DFT results

With r²SCAN+rVV10//rev-vdW-DF2, we obtain for an adlayer of CHC on Ir(211) (1.09 nm² cell) a mean formation energy per adsorbate at 8.2 per nm², against CH₄(g) and H₂(g) of 2.76 eV and a mean formation energy per adsorbate at 9.1 per nm², against CH₄(g) and H₂(g) of 2.93 eV. With optB88-vdW//rev-vdW-DF2, we obtain for H adlayer on the mixed Ni/Si-terminated NiSi(111) surface (surface cell area 1.16 nm²) (remark: not checked against measurements) an E_f per adsorbate at 18.1 nm⁻² (average, referenced to H₂(g)) of -0.03 eV. Calculations on an adlayer of SiH₃ on the Si termination of TaSi₂(101̄2) (surface cell area 1.53 nm²) with r²SCAN+rVV10//rev-vdW-DF2 (remark: not checked against measurements) yield a mean formation energy per adsorbate at 0.7 per nm², against SiH₄(g) and H₂(g) of -1.05 eV, a mean formation energy per adsorbate at 2.6 per nm², against SiH₄(g) and H₂(g) of -1.02 eV, a mean formation energy per adsorbate at 3.9 per nm², against SiH₄(g) and H₂(g) of -0.98 eV and a mean formation energy per adsorbate at 5.2 per nm², against SiH₄(g) and H₂(g) of -0.89 eV. Calculations on Cl adlayer on the mixed Al/Ru-terminated RuAl(110) surface (surface cell area 1.01 nm²) with r²SCAN+rVV10//rev-vdW-DF2 (remark: not checked against measurements; a forced packing, past saturation; the slab's lower magnetic state isn't used) yield an E_f per adsorbate at 15.8 nm⁻² (average, referenced to Cl₂(g)) of -1.06 eV.